Simulation summary

Q: What does PBEsol on rescaled r²SCAN geometries give for Cl diffusing interstitially in PtAl2 in Fm-3m (host Pt pushed off its site and replaced by Cl in the relaxed initial state) (remark: not checked against measurements; the lowest interstitial has a host atom off its site, which may take a high barrier to reach; in the undisturbed crystal it would dissolve less, bind to vacancies much more strongly and perhaps move faster; an unconverged hop may be higher; reaching this path from the most stable site may cost more)?
A: The Em (3D diffusion, without ZPE) is 2.19 eV and the ZPE-corrected 3D migration barrier (ZPE from r2SCAN) is 2.19 eV.

Task: estimate the HSE06 hybrid DFT result for interstitial H near the interface of Al2SiO5 on GaN(0001) (0.3 Å into the GaN from interface 2, the N face, (000-1), of GaN against Al2SiO5, bonded to 1 N at charge +1, bonded to 1 Si at charge -1) (remark: one site in one model; the H stays a proton, with its electrons on the stack's own atoms).
Answer: net spin polarization N↑ − N↓ in charge state 0 1 μ_B, shortest interatomic distance from the H atom to a bonded neighbour, N, charge state 0 1.052 Å, Q(H) from IAO analysis, charge state 0 0.21 e and peak single-atom spin from Hirshfeld population analysis, on Si, in the 0 charge state 0.42 μ_B

Task: estimate the r²SCAN ΔSCF on HSE06 geometries result for an O atom (bonded to 3 Hf at 2.13 to 2.23 Å; 2.4 Å from the defect's centre; 2.5 Å into the amorphous HfO2 from the interface) at an O vacancy (charge 0; 0.4 Å into the amorphous HfO2 from the interface) in a stack of bilayer of a-HfO2 on top of a-In3GaZn2O8 (remark: atoms' shifts narrowly missed their lab check; one small model of the interface).
Answer: XPS binding-energy shift of O 1s from the same atom's defect-free value -0.05 eV

Q: What does HSE06 (partly with r²SCAN force constants) + T-matrix and Boltzmann transport give for interstitial Pt in wurtzite AlN (uncharged defects, mean over crystal directions) (remark: the same calculation in r2SCAN missed its lab check)?
A: The n_defect for a 10% reduction in κL at room temperature is 1.4e+18 cm⁻³ and the n_defect for a 50% reduction in κL at room temperature is 2.1e+19 cm⁻³.

Task: estimate the HSE06 ΔSCF on r²SCAN geometries result for Si-site Sb paired with Ge-site P in zinc-blende SiGe (an ordered alloy, charge 0, atom: Ge with 3 Si at 2.37 to 2.39 Å and 1 Sb at 2.62 Å, 2.6 Å from the defect) (remark: such values missed their lab check; one k-point can split like atoms by about 0.3 eV).
Answer: Ge 2p BE shift vs. pristine crystal 0.00 eV

Q: What does r²SCAN with a full core hole give for an O atom (neighbours Zn at 2.09 Å (which has 4 O), In at 2.11 Å (5 O), In at 2.19 Å (6 O), In at 2.22 Å (5 O); 2.65 Å from the defect) at an O vacancy (charge 0; the missing O was bonded to 2 In and 1 Ga; nearest metals Ga at 1.7 Å, In at 2.0 Å, In at 2.5 Å, Zn at 2.9 Å and In at 3.0 Å) in amorphous InGaZnO4 (cooled at 270 K/ps) (1 eV broadening, energy scale calibrated to ZnO's measured peak) (remark: such values missed their lab check; a learned potential made the glass)?
A: The rising-edge energy at 0.25 Mb in the O K-edge absorption spectrum is 531.26 eV, the center of gravity of the O K-edge absorption from 528 to 548 eV is 538.08 eV, the position of the 1st of 3 absorption peaks at the O K edge is 533.7 eV, the O K-edge absorption peak energy (2nd of 3 peaks) is 535.5 eV and the energy of the 3rd of 3 peaks in the O K-edge XAS spectrum is 539.9 eV.

Task: estimate the r²SCAN ΔSCF on r²SCAN+rVV10 geometries result for a W atom (bonded to O and 4 Cl, and to O of the surface) of intact adsorbed WOCl4 on Ru(0001)-(2×2) with 0.25 ML of O in hcp sites (θ = 0.99 nm⁻²) (remark: not checked against measurements; at best metastable, as a reacted form is lower; less sure for a transition metal in a compound).
Answer: ΔBE(W 4f7/2) vs. W bonded to O and 4 Cl in WOCl4(g) (adsorbate-free surface work function added) -4.35 eV, initial-state part of the W 4f7/2 shift (relative to W bonded to O and 4 Cl in gaseous WOCl4, after adding the adsorbate-free surface's work function) -1.17 eV and final-state (screening) part of the W 4f7/2 shift (relative to W bonded to O and 4 Cl in gaseous WOCl4, after adding the adsorbate-free surface's work function) -3.18 eV

Task: estimate the LAK on r²SCAN geometries result for an O atom (bonded to 1 In and 3 Zn; 3.48 Å from the defect) at an O vacancy with one H 3.0 Å away (charge -1; as H on metal; the missing O was bonded to 1 In and 3 Zn; the metals nearest to the vacant site are Zn at 1.4 Å, Zn at 1.5 Å, In at 2.1 Å, Zn at 2.5 Å and Zn at 3.2 Å) in amorphous In-Zn oxide (In:Zn = 1:3) (remark: such values missed their lab check; a learned potential made the glass; it may ionize in a larger cell; metals trap two of the electrons, and in HSE06 such forms are almost never as stable as charge +1).
Answer: ¹⁷O NMR quadrupolar coupling parameter C_Q -2.23 MHz

Q: What does HSE06 on r²SCAN geometries give for an In atom (bonded to 5 O and 1 H; to 5 O without the defect; 1.97 Å from the defect) at interstitial H (charge -1; as H on metal; nearest metals Zn at 1.8 Å, In at 2.0 Å, Zn at 2.6 Å, Ga at 2.8 Å and Ga at 2.9 Å) in amorphous indium gallium zinc oxide with an atomic ratio of In:Ga:Zn = 1:3:2 (remark: such values missed their lab check, which had only other elements; a learned potential made the glass; usually not the lowest form at this charge)?
A: The ¹¹⁵In C_Q is 183 MHz.

Q: What does RPBE//r²SCAN+rVV10 give for the reaction HF(g) → HF(surface, split or whole) on GaN(0001):F (3 F per 4 top Ga) + 7.6 HF nm⁻² (surface unit cell of 1.05 nm²) (remark: not checked against measurements; a rebuilt layer, which a real surface needn't reach; the polar slab has an unscreened field)?
A: The average ΔE of reaction over the coverage range from zero to the present coverage is -0.84 eV and the ΔEr averaged over the coverage interval starting at 5.7 nm⁻² and ending at this coverage is -1.14 eV.

Task: estimate the RPBE on rescaled PBEsol geometries result for atomic hydrogen adsorbed on the (111) surface of Rh in Fm-3m (surface: vicinal (332) (unreconstructed), step: B (close-packed, triangular microfacet), terrace width: 12.3 Å, coverage: 1 H/8.0 Å of step, site: mid-terrace hcp hollow, coordination: 3 Rh_terrace) (remark: not checked against measurements).
Answer: energy relative to the most stable terrace site 0.02 eV

Task: estimate the LAK + defect scattering theory result for a vacant Cu site paired with interstitial O in CuAl2 in I4/mcm (remark: not checked against measurements).
Answer: orientationally averaged specific residual resistivity (dilute limit) 11.9 μΩ cm per at.%